crystal & space group & theory & remark & total magnetic moment per atom [μ_B/atom] \\
\hline
PdIn$_2$ & Fm$\bar{3}$m, No. 225 & DFT-r2SCAN & - & 0.00 \\
PbRuF$_6$ & P$\bar{1}$, No. 2 & DFT-r2SCAN & the magnetic order is undecided & 0.25 \\
Co$_3$Ga$_3$Ge & R$\bar{3}$m, No. 166 & OFR2 & - & 0.20 \\
Ruddlesden-Popper Sr$_3$Mo$_2$O$_7$ & I4/mmm, No. 139 & DFT-r2SCAN & - & 0.00 \\
Ti3FeAs2 & P-4m2 & DFT-r2SCAN & - & 0.00 \\
NaNpO$_4$ & Cmmm, No. 65 & DFT-r2SCAN & - & 0.00 \\
ThCN & C2/m, No. 12 & DFT-r2SCAN & - & 0.00 \\
SrPbTi$_2$O$_6$ & Amm2, No. 38 & r2SCAN+U & - & 0.00 \\
Zn2TeS & Cm & DFT-r2SCAN & - & 0.00 \\
Hf2ZrN4 & Cmcm & DFT-HSE06 & - & 0.00 \\
RaMo$_2$TeO$_9$ & P2$_1$, No. 4 & DFT-r2SCAN & - & 0.00 \\
KLaO$_2$ & R$\bar{3}$m, No. 166 & DFT-HSE06 & - & 0.00 \\
Mn2AlC & P63/mmc & DFT-r2SCAN & - & 0.00 \\
Cs2Pt3S4 & Fmmm & DFT-r2SCAN & - & 0.00 \\
beta-K2SO4-type Ba$_2$SiO$_4$ & - & DFT-r2SCAN & - & 0.00 \\
ZrWTc$_2$ & Fm$\bar{3}$m, No. 225 & DFT-r2SCAN & - & 0.00 \\
Ni$_3$Cu & I4/mmm, No. 139 & DFT-r2SCAN & - & 0.48 \\
Sc$_2$SiSe & I4$_1$/amd, No. 141 & r2SCAN+rVV10 & - & 0.00 \\
MgNi$_4$O$_8$ & R$\bar{3}$m, No. 166 & r2SCAN+U & - & 0.00 \\
In$_2$Te & P$\bar{3}$m1, No. 164 & r2SCAN+rVV10 & - & 0.00 \\
CaMnSe$_2$ & P3m1, No. 156 & DFT-r2SCAN & - & 0.00 \\
Ti$_5$Te$_4$ & I4/m, No. 87 & r2SCAN+rVV10 & - & 0.00 \\
Ti3CS & Cmcm & DFT-r2SCAN & - & 0.00 \\
MnCo$_3$Ge$_2$ & P$\bar{3}$m1, No. 164 & DFT-r2SCAN & - & 1.04 \\